Simulation summary

compound & system & functional & remark & E_IS − E(DB⁰) − E(H₂, gas) [eV] & E_TS − E(DB⁰) − E(H₂, gas) [eV] & final-state energy relative to the isolated neutral dangling bond and gas-phase H₂ [eV] & reaction energy referenced to isolated reactants, with the products fully separated [eV] \\
\hline
a Si dangling bond (backed by three O) near the interface of SiO2 on Si(001) under 1.5% biaxial tension & 3.6 Å into the amorphous SiO2 from interface 2, total charge 0, reaction: Si• + H2 → Si-H + H & HSE06 hybrid DFT & one path at one site in one model; this method missed its lab check & 0.01 & 0.48 & 0.33 & 0.31 \\